Calculated properties

Calculations on C2H6N10S2 in P-1, #2 (biaxial ε_∥ = -0.5%, (001) plane) with HSE06+D3 yield a computed direct gap E_g,dir of 3.472 eV, a strain energy of 0.208 meV per atom and an average in-plane stress (tensile positive) of -0.241 GPa.
Calculations on Ti2N2S in Cmc2_1, #36 (ε_[001] = -2%, uniaxial) with hybrid DFT (HSE06) yield a computed direct gap E_g,dir of 2.225 eV.